We ran DFT-r2SCAN on HfCuIn (P6$_{3}$mc, #186) (remark: without LO-TO splitting) and found that its highest-frequency Γ mode without LO–TO splitting is 213 cm^-1.